Simulation summary

Within PET-OMAD-S (machine-learned potential), a Bi-for-Al substitution (11-fold site) in Al₃Cu₂ (P3̄m1) (sublattice concentration 1/18) is found to have a ΔE_sub of 1.8 eV.

A Pt-for-vanadium substitution in B2 RuV (Pm3̄m) (sublattice concentration 1/16) was studied in HSE06, where its ΔE_sub equals -1.8 eV.

Within PBEsol, a Pb-for-In substitution (site 4 of 4) in In₂O₅Si (P1̄) (sublattice concentration 1/8) is found to have a calculated largest energy gap near the Fermi level of 1.081 eV and a calculated HOMO-LUMO gap of 0.000 eV.

Within r2SCAN, Pd₈Sn₃ (C2/m) is found to have a D(E) averaged from about 0.4 eV below to about 0.4 eV above E_F of 0.394 states/eV per atom.

Within r2SCAN, AgCuAl4 (P3m1) is found to have a lattice parameter a of 2.824 angstrom and a lattice constant c of 13.36 angstrom.

Within WC, a neutral missing P atom (next to 4 In) in AsGaIn₃P₃ (P3m1) (vs. pure elements, 32 atoms/cell) (remark: doubtful: it includes the strain energy of another functional's geometry) is found to have a formation energy of 2.2 eV.

Within HSE06, a Zn-for-In substitution in GaInMg₂ (P4/mmm) (12.5% Zn-doped) is found to have a D(E) averaged from about 0.4 eV below to about 0.4 eV above E_F of 0.334 states/eV per atom.

Within HISS, a Cl-for-O substitution in IrK₄O₄ (C2/m) (sublattice concentration 1/16) is found to have a calculated largest energy gap near the Fermi level of 2.782 eV, a calculated HOMO-LUMO gap of 2.782 eV, a M_tot per cell of 11 μ_B and a maximum spin magnetic moment on a single atom of 1.527 μ_B.

Within PET-MAD-S 1.6 (machine-learned potential), IrSn₄ (P4/nbm) is found to have an incompressibility of 66 GPa.

A neutral I antisite on the Br site in a sheet of AcBrFI (vs. pure elements, 36 atoms/cell) was studied in r2SCAN, where its formation energy equals 0.6 eV.

Within r2SCAN, a (100)-oriented surface of IrSi₃Y (I4mm) (d_slab = 4.2 Å) is found to have a calculated E_gap of 0.0 eV.

Within PBEsol, CaMgSn (P4/nmm) is found to have a D(E) averaged from about 0.4 eV below to about 0.4 eV above E_F of 0.246 states/eV per atom.

Al₄As₃InSb₂ (Cm) was studied in HSE06, where its lattice parameter a equals 13.88 angstrom, its cell length b equals 4.218 angstrom, its lattice constant c equals 10.31 angstrom, its mass density equals 4.360 g/cm3, its average nearest-neighbor distance equals 2.518 angstrom and its conventional unit-cell parameter β equals 119.3 deg.

Within r2SCAN, a (112̄0)-oriented surface of SSe₃TeZn₅ (R3m) (d_slab = 6.0 Å) is found to have a calculated minimum direct energy gap of 2.423 eV.

A neutral Ir antisite on the Cu site in Al₃Cu₂Ir₂Ni (Cmm2) (vs. pure elements, 32 atoms/cell) was studied in MS-B86bl (remark: doubtful: it includes the strain energy of another functional's geometry), where its formation energy equals 0.0 eV.

A neutral Zr antisite on the Ag site (site 1 of 2) in Ag₂K₂S₄Zr (C2) (supercell of 36 atoms) was studied in TM, where its M_tot per cell equals 1 μ_B and its maximum spin magnetic moment on a single atom equals 0.232 μ_B.